| formula | space group | system | experiment | method | remark | specific surface energy [J m-2] |
|---|---|---|---|---|---|---|
| hexagonal zinc telluride | P63mc, #186 | (21-30) slab | ZnTe (F-43m): surface energy = 0.56 J/m² ((110) face, fracture energy, fracture experiments) | r²SCAN | - | 0.3 |
| Sc4ZrO | C2/c, #15 | (20-1) slab | - | r²SCAN+rVV10 | - | 1.6 |
| SnSiS4 | I-4, #82 | (112) slab | - | r²SCAN | - | 0.4 |
| MgPdAl | Imma | (101) surface | - | r²SCAN | - | 1.2 |
| chromium(II) phosphate (Cr3(PO4)2) | P21/c, #14 | (10-2) slab | - | r²SCAN+U+rVV10 | - | 0.9 |
| Sc2Nb3Si3 | Amm2, #38 | (011) slab | - | r²SCAN+rVV10 | - | 2.3 |
| BiSb15Br48 | Cm, #8 | (11-1) slab | - | r²SCAN+rVV10 | - | 0.2 |
| Dy3U2Ru4 | C2/m, #12 | (10-1) slab | - | r²SCAN | - | 1.3 |
| CuZr15O32 | P1, #1 | (12-1) slab | - | r²SCAN | perhaps lowered by a distortion | 1.4 |
| CsAgCO3 | Ibca, #73 | (001) slab | - | r²SCAN | - | 0.1 |
| Nb2NiSi2 | Immm, #71 | (121) slab, treated as non-magnetic | - | r²SCAN | - | 2.2 |
| NiAs-type ZrTe | P63/mmc | (10-11) surface | - | r²SCAN+rVV10 | - | 1.1 |
| magnesium hafnate (MgHfO3) | R3c, #161 | (01-12) slab | - | r²SCAN+rVV10 | may be polar | 2.2 |
| Hf2Ta2Al3 | P6/mmm, #191 | (10-12) slab | - | r²SCAN | - | 2.4 |
| α-phosphorus sesquisulfide | - | (012) slab | - | r²SCAN+rVV10 | - | 0.2 |
| Nb2MnFe3 | P63/mmc, #194 | (20-21) slab | - | r²SCAN | - | 2.6 |
| La16Pd15ZnSb32 | I-42m | (112) surface | - | r²SCAN+rVV10 | - | 1.0 |
| beta-lithium arsenate | - | (010) slab | - | r²SCAN | - | 0.5 |
| MgHg2Te3 | Cc, #9 | (110) slab | - | r²SCAN+rVV10 | - | 0.4 |
| MnRh6Zn5 | Cmmm, #65 | (110) slab | - | r²SCAN | - | 2.1 |
| LiRu3Al4 | Pmmm, #47 | (010) slab | - | r²SCAN | - | 1.9 |
| MnCu12Ga3 | P4/mmm, #123 | (100) slab | - | r²SCAN | - | 1.6 |
| Tl24Hg7BeBr40 | I-4m2, #119 | (100) slab | - | r²SCAN | perhaps lowered by a distortion | 0.1 |
| AgTa2F12 | P-1, #2 | (101) slab | - | r²SCAN+D4 | - | 0.1 |
| Cu2HgSnSe2S2 | C2, #5 | (001) slab | - | r²SCAN | - | 0.4 |
| SnW2O8 | P2/c, #13 | (111) slab | - | r²SCAN | - | 0.6 |
| Na2MgSiO4 | Pc, #7 | (10-2) slab | - | r²SCAN | - | 1.0 |
| Sc2Mn3Ir | C2/m, #12 | (31-1) slab | - | r²SCAN | - | 1.9 |
| stannite-type copper zinc silicon sulfide | - | (001) slab | - | r²SCAN | - | 0.5 |
| Sr4Ca11CrO16 | I4/mmm | (103) surface | - | r²SCAN | may be polar | 0.9 |
| η-carbide-type Zr3Zn3O | - | (110) slab | - | r²SCAN | - | 1.7 |
| Pd4Ag | R-3m, #166 | (01-12) slab | - | r²SCAN | - | 1.5 |